Simulation summary

crystal & space group & system & theory & work function φ [eV] \\
\hline
monoclinic niobium dioxide & P2$_{1}$/c & (112) surface plane & r2SCAN & 4.24 \\
tetragonal Bi$_{2}$Cu$_{4}$O$_{4}$S$_{4}$Th & I4/mmm & (001) surface plane & r²SCAN+rVV10 & 6.28 \\
trigonal Ag$_{2}$NaTe$_{2}$ & P$\bar{3}$m1 & (10$\bar{1}$1) surface plane & r2SCAN & 5.33 \\
Ru2NbGe & I4/mmm & (112) surface & r2SCAN & 4.31 \\
Ta2CAs2 & P-3m1 & (0001) surface & r2SCAN & 5.28 \\
orthorhombic NiSc & Cmcm & (101) surface plane, no spin & r2SCAN & 3.43 \\
NiAlTe2 & P-3m1 & (0001) surface, no spin & r²SCAN+rVV10 & 3.57 \\
Ni2Pd4Cu3In3 & P4/mmm & (103) surface & r2SCAN & 4.49 \\
MAX-phase Hf$_{2}$NSn & - & (10$\bar{1}$1) surface plane & r2SCAN & 3.71 \\
orthorhombic Hf$_{4}$N$_{2}$Si & Cmcm & (130) surface plane & r2SCAN & 3.62 \\
tetragonal Ag$_{15}$Ge$_{2}$N$_{32}$P$_{15}$ & I$\bar{4}$ & (100) surface plane & r2SCAN & 5.59 \\
Pt4Au3In & P4/mmm & (112) surface & r2SCAN & 5.24 \\
Al5Ge & Cmmm & (021) surface & r2SCAN & 4.21 \\
monoclinic CoRbSe$_{2}$ & C2/c & (130) surface plane & r²SCAN+rVV10 & 4.30 \\
rhombohedral Bi$_{2}$C$_{2}$Zr$_{3}$ & R$\bar{3}$m & (0001) surface plane & r2SCAN & 4.23 \\
Th2N2H & P-3m1 & (0001) surface & r2SCAN & 3.06 \\
Pb13TcS14 & R-3 & (3-1-24) surface & r²SCAN+rVV10 & 3.20 \\
hexagonal CoO$_{6}$Sr$_{2}$Ta & P6$_{3}$/mmc & (10$\bar{1}$2) surface plane, no spin & r2SCAN & 4.75 \\
orthorhombic NbPd$_{3}$ & Pmmn & (012) surface plane & r2SCAN & 4.69 \\
hexagonal Ge$_{3}$Sc$_{3}$Ti$_{2}$ & P6$_{3}$/mcm & (10$\bar{1}$2) surface plane & PBEsol & 3.86 \\
hexagonal Ge$_{2}$Nb$_{9}$S$_{6}$ & P$\bar{6}$2m & (10$\bar{1}$0) surface plane & PBEsol & 4.35 \\
cubic VW & Fd$\bar{3}$m & (110) surface plane & PBEsol & 4.87 \\
trigonal CN$_{2}$U$_{2}$ & P$\bar{3}$m1 & (0001) surface plane & r2SCAN & 4.02 \\
tetragonal PReTa$_{2}$ & I$\bar{4}$2m & (110) surface plane & r²SCAN+rVV10 & 4.22 \\